* fcc La (Fm-3m, no. 225): r²SCAN, with independent particles imaginary refractive index k of the film at 193 nm 1.49, n (film, λ = 193 nm) 0.38
* MgCu2SiSe2S2 (C2, no. 5), element: S, hole: whole: r²SCAN, with a whole hole S K-edge energy at the first inflection point (full core hole) 2471.8 eV, full-core-hole first-peak position in S 1s XAS 2475.5 eV, σ_abs at the first S K-edge XAS peak (FCH) 0.152 Mb, position of the most intense feature in the sulfur K-edge spectrum calculated with a full 1s hole 2475.5 eV
* BiCuOSe (P4/nmm), (100) surface: r2SCAN specific surface energy 0.49 J m-2
* CoMnB2 (Pmc2_1, no. 26): r2SCAN bulk modulus 257 GPa
* Pt3Ba2Ge5 (Ibam, no. 72), (021) slab: r2SCAN workfunction 3.56 eV
* Zn2Cu4Dy (I4/mmm, no. 139): r2SCAN bulk modulus 116 GPa
* CdMgSeS (P3m1, no. 156): DD-RSH-CAM with spin-orbit coupling calculated bandgap 2.99 eV
* Ir9Y2B6 (R-3m, no. 166): r2SCAN average volume per atom 13.8 Å³/atom
* Mn2MoB4 (Immm, no. 71): r2SCAN maximum on-site magnetic moment 2.21 Bohr magnetons, μ_0M_s 0.83 T, absolute value of the spin polarization at E_F 23 %, energy of the lowest non-ferromagnetic order relative to the ferromagnetic state 13 meV per magnetic atom
* SiTe (Cmc21): r²SCAN+D4 lattice thermal conductivity along the most conductive direction at room temperature (BTE, r2SCAN) 14.19 W/m·K
* A-site-ordered perovskite Sn4Cu3SrO12: r²SCAN+U+rVV10 bulk modulus 204 GPa
* chalcopyrite AlLiTe2: G0W0 with spin-orbit coupling calculated bandgap 3.57 eV
* InMg2AgTe4 (I-42m, no. 121): HSE06 calculated bandgap 2.01 eV
* Fe3MnMg2 (P6_3/mmc, no. 194), (11-20) slab: r2SCAN specific surface energy 1.59 J m-2
* TiFeAs (P-62m): r2SCAN ΔE_f -0.68 eV atom⁻¹
* Sb2Se2S (R-3m, no. 166): Boltzmann equation in r²SCAN+rVV10 mean phonon Γ/ω (r2SCAN+vdW, 300 K) 16.8 %
* Ni3Sb (Pmmn): the Boltzmann equation for a metal (r²SCAN, scaled by Ziman's formula, with PBEsol's spin-orbit correction) electrical resistivity due to phonon scattering at 77 K in the Ziman approximation, using r2SCAN with any correction for spin-orbit interaction 1.86 micro-ohm cm
* Sn3In2Pr3 (Cmcm, no. 63), (221) slab: r2SCAN specific surface energy 0.88 J m-2
* AlNdGe (I4_1md, no. 109): Boltzmann equation in the hybrid HSE06 (remark: without scattering by electrons; metallic, and in good metals electrons carry most of the heat; the lattice part leaves out scattering by electrons, so may be too high) ratio of largest to smallest principal lattice thermal conductivity at room temperature from the phonon Boltzmann equation at the HSE06 level 1.16, lowest principal lattice thermal conductivity (LTC) at room temperature from an HSE06 phonon BTE calculation 6.27 W/m·K, HSE06-BTE ⟨κ_l⟩ at room temperature 6.92 W/m·K
* scheelite WSrO4 (I4_1/a, no. 88): AMSET without the carriers' screening of phonons (r²SCAN's bands fitted to HSE06's, with spin-orbit coupling) AMSET-calculated electron mobility μ_e at 900 K 0.0 cm²/(V s), AMSET-calculated power factor (PF) at 900 K, maximised over electron concentration 1.3 μW/(cm K²), n-type Seebeck coefficient S (10¹⁹ cm⁻³, 900 K, AMSET) -597 μV/K, peak dimensionless figure of merit for electron carriers at 900 K with an assumed phonon thermal conductivity κ_ph 0.12, second-best-axis μ_n at 900 K computed with AMSET 0.0 cm²/(V s), 1/τ_POP (electrons, pure crystal, 900 K) 1278.6 per ps
* Zn7Ag6 (I4/mmm, no. 139): PBEsol shear modulus μ 26 GPa, Young's modulus 73 GPa
* BaSi6ON8 (Imm2, no. 44): HSE06 ΔE_f -1.43 eV atom⁻¹
* ZnCN2 (I-42d, no. 122): r2SCAN density 3.34 g/cc, ΔE vs. competing phases -132 meV per atom, cohesion energy 4.80 eV atom⁻¹
* Sr3YIr8 (R3m): r2SCAN density 13.97 g/cc, ΔE vs. competing phases 41 meV per atom, cohesion energy 6.00 eV atom⁻¹, Fermi-level density of states 0.72 per eV per atom
* Ba2SrUO6 (P21/c): strained cells' levels (r²SCAN, without spin-orbit coupling) electron DP constant 0.2 eV
* SrCa5O6 (C2/m): HSE06 600 K lattice thermal conductivity (LTC) along a from the Peierls–Boltzmann equation using HSE06 4.23 W/m·K, b-axis lattice thermal conductivity at 600 K (HSE06, phonon BTE) 3.64 W/m·K, lattice thermal conductivity along the c axis at 600 K (BTE, HSE06) 4.39 W/m·K, phonon mean-free-path at a normalised accumulated thermal conductivity of 0.5 at 600 K (Peierls–Boltzmann equation, HSE06) 19.1 nm, isotopically pure mean κ_L at 600 K (HSE06, BTE) 4.07 W/m·K, fractional four-phonon scattering rate Γ_4/Γ_tot of heat-carrying phonons at 600 K from the HSE06 Boltzmann transport equation (BTE) 12.8 %
* GaNb3N (Cmcm, no. 63), (132) slab: r2SCAN specific surface energy 2.32 J m-2
* Ca2AuZn2P3 (P63/mmc): r2SCAN average volume per atom 19.9 Å³/atom
* Hf2VIr3 (R-3m), (20-25) surface: r2SCAN specific surface energy 2.51 J m-2
* InGeSe3 (P-31m, no. 162): r²SCAN+rVV10 phonon mean-free-path at a normalised accumulated thermal conductivity of 0.5 at room temperature (Peierls–Boltzmann equation, r²SCAN) 52.9 nm, fractional four-phonon contribution to the inverse lifetime of heat-carrying phonons at room temperature from Boltzmann transport theory at the r2SCAN level 6.3 %
* MgK2GeTe4 (I-42m, no. 121): r2SCAN high-frequency dielectric constant ε_∞ (r2SCAN) 6.30
* Fe4NaAs2 (R-3m, no. 166): r2SCAN (remark: the magnetic order is undecided) maximum on-site magnetic moment 2.82 Bohr magnetons, μ_0M_s 0.00 T, absolute value of the spin polarization at E_F 0.00 %, energy of the lowest non-ferromagnetic order relative to the ferromagnetic state -2 meV per magnetic atom